Simulation summary

Calculations on an O atom (bonded to 1 Ga and 2 Zn; 2.56 Å from the defect) at an O vacancy (charge 0; the missing O was bonded to 1 In, 1 Ga and 2 Zn; nearest metals Ga at 1.8 Å, In at 2.3 Å, Zn at 2.5 Å, Zn at 2.5 Å and Zn at 3.2 Å) in InGaZnO₄ (amorphous) with r2SCAN (remark: such values missed their lab check; a learned potential made the glass) yield a ¹⁷O quadrupolar coupling constant C_Q of 4.54 MHz and an electric field gradient asymmetry parameter of 0.14. With HSE06 on r²SCAN geometries, we obtain for an O atom (bonded to 3 In at 2.04 to 2.09 Å) in amorphous In-Ga-Zn-O (In:Ga:Zn = 10:1:1) (sample 4, generated by quenching, no defect introduced) (remark: such values missed their lab check; a learned potential made the glass; the sign means little, as η is near 1) a ¹⁷O quadrupolar coupling constant C_Q of 2.25 MHz.